DFT results

PBEsol gives hexagonal HgKSb in No. 186 a formation energy from the elements of -0.29 eV per atom.